Simulation summary

Formula & Symmetry & Case & Functional & Remark & Substitutional energy [eV] \\
\hline
Hf₅N₄ (hafnium nitride) & R3̄m & Hf-site Ti (Ti_Hf) (site 1 of 3), 1 in 20 & HSE06 hybrid DFT & - & 0.05 \\
Ti-Co-Al compound TiCo₂Al₅ & I4/mmm & Co-site Ni (Ni_Co), 1 in 8 & TM & doubtful: it includes the strain energy of another functional's geometry & -0.17 \\
CrTi₃TaC₅ (chromium titanium tantalum carbide) & R3m & Ti-site Hf (Hf_Ti) (site 3 of 3), 1 in 12 & r2SCAN meta-GGA & - & 0.13 \\
stannite Cu₂CdSiTe₄ & - & Cd-site vanadium, 1 in 4 & HSE06 hybrid DFT & doubtful: it includes the strain energy of another functional's geometry & 0.43 \\
Sn4GeS4Se6 & P3m1 & In substituting for Sn (site 2 of 4), 1 in 12 & SevenNet-l3i5+D3(BJ) (machine-learned potential) & - & 0.16 \\
ordered Hf₂Se₀.₅S₀.₅ & P6̄m2 & Hf-site Mo (Mo_Hf) (3-fold site), 1 in 16 & DFT-LDA & doubtful: it includes the strain energy of another functional's geometry & 1.96 \\
cupric molybdate-III & P1̄ & Cu-site Hf (Hf_Cu), 1 in 4 & r²SCAN+rVV10 & not the ground state; doubtful: it includes the strain energy of another functional's geometry & -8.08 \\
infinite-layer SrCuO₂ & P4/mmm & Cu-site Bi (Bi_Cu), 1 in 8 & r²SCAN-L & doubtful: it includes the strain energy of another functional's geometry & 0.39 \\
Ti-Mo-Al compound Ti₄Mo₃Al₉ & P4/mmm & Ti-site W (W_Ti) (site 2 of 3), 1 in 8 & r2SCAN meta-GGA & - & 1.13 \\
Sc2AsTe & R-3m & Br substituting for Te, 1 in 7 & DFT-LDA & doubtful: it includes the strain energy of another functional's geometry & -0.26 \\
ZrTiN (zirconium titanium nitride) & Pmn2₁ & N-site O (O_N), 1 in 8 & GGA-PBEsol & - & -1.53 \\
ZnAs2F12 & P-1 & Cl substituting for F (site 6 of 6), 1 in 36 & HSE06+D3(BJ) & doubtful: it includes the strain energy of another functional's geometry & 2.16 \\
L12 Pt₃In & - & In-site Nb (Nb_In), 1 in 8 & PET-OMat-S (machine-learned potential) & - & -1.82 \\
GeS₂O₈ & C2/m & O-site Cl (Cl_O) (site 3 of 3), 1 in 24 & BLYP+D3 & doubtful: it includes the strain energy of another functional's geometry & 1.82 \\
Ir₃Si (iridium silicide) & I4/mcm & Ir-site In (In_Ir) (13-fold site), 1 in 24 & r²SCAN+SOC & doubtful: it includes the strain energy of another functional's geometry & 1.24 \\
RbZn₄P₃ (rubidium zinc phosphide) & R3̄m & P-site Te (Te_P) (4-fold site), 1 in 12 & PET-OMat-S (machine-learned potential) & - & 0.14 \\
ordered Sn₀.₅Ge₁.₅SiN₄ & R3̄m & Si-site Sb (Sb_Si), 1 in 4 & optB88-vdW & doubtful: it includes the strain energy of another functional's geometry & 4.55 \\
ZrSiO4 & I41/amd & As substituting for Si, 1 in 6 & PET-OMat-S (machine-learned potential) & - & 5.93 \\
CsLaTe₂ (cesium lanthanum telluride) & R3̄m & Te-site Bi (Bi_Te), 1 in 14 & GGA-PBEsol & - & 2.61 \\
Cu3Au-type TiPt₃ & - & Ti-site Cr (Cr_Ti), 1 in 8 & DFT-LDA & doubtful & 2.66 \\
YNiP (yttrium nickel phosphide) & P6₃/mmc & Ni-site Co (Co_Ni), 1 in 12 & r2SCAN meta-GGA & - & 0.75 \\
Rb2PdI2Br4 & I4/mmm & Cl substituting for Br, 1 in 16 & GGA-PBEsol & - & -0.19 \\
Nb3Si2 & P4/mbm & Sn substituting for Nb (4-fold site), 1 in 18 & TPSS & doubtful: it includes the strain energy of another functional's geometry & 1.79 \\
Sc2CuSi3 & Fmmm & Y substituting for Sc (next to 2 Cu and 10 Si), 1 in 12 & PET-OMAD-S (machine-learned potential) & - & -0.26 \\
L10 AuCu & P4/mmm & Au-site Sb (Sb_Au), 1 in 16 & GGA-PBEsol & - & 0.47 \\
V7Co & Im-3m & Zr substituting for V (next to 8 V), 1 in 28 & BEEF-vdW & doubtful: it includes the strain energy of another functional's geometry & 1.31 \\
Co₂HfSi₂ (cobalt hafnium silicide) & I4/mmm & Hf-site Bi (Bi_Hf), 1 in 5 & DFT-LDA & doubtful: it includes the strain energy of another functional's geometry & 4.42 \\
magnesium metasilicate ilmenite & - & Mg-site Ge (Ge_Mg), 1 in 8 & HSE06 hybrid DFT & - & 6.06 \\
ZnAlSiN₃ & P1 & Al-site Pb (Pb_Al), 1 in 6 & SOGGA11 & doubtful: it includes the strain energy of another functional's geometry & 7.05 \\
BaLaO (barium lanthanum oxide) & P4/nmm & La-site Sr (Sr_La), 1 in 8 & GGA-PBEsol & - & -0.05 \\
Cs₅Nb₂S₄Cl₉ & Immm & Nb-site Ti (Ti_Nb), 1 in 4 & r2SCAN meta-GGA & - & -0.38 \\
MAX-phase Zr₂InN & - & N-site B (B_N), 1 in 8 & GGA-PBEsol & - & 2.26 \\